InGaZnO4 (R3m) with Sb on 25% of the Zn sites (3.1×10²¹ cm⁻³), crystal with Ga and Zn in separate layers, periodic array of neutral dopants, at the undoped r2SCAN lattice, site symmetry 1, no spin-orbit coupling / LAK on r2SCAN geometries (remark: not checked against measurements; the host is distorted throughout the cell; another form is close in energy, and other methods may prefer it; the valence band edge is ill-defined) / calculated ⟨E⟩ − E_VBM of the Sb s gap level 0.930 eV / calculated low-energy edge of the Sb s gap level, E − EV 0.69 eV / calculated top of the in-gap Sb s band above the valence band maximum 1.09 eV / Sb s defect-level occupancy in the gap 100 % / Sb localization of the in-gap Sb-s level 29 %